Simulation summary

In4P2AsSb (P-4m2) | r2SCAN meta-GGA (remark: doubtful: the gap is so narrow that the bands may be inverted) | hole mass (harmonic mean over directions) 0.059 m_e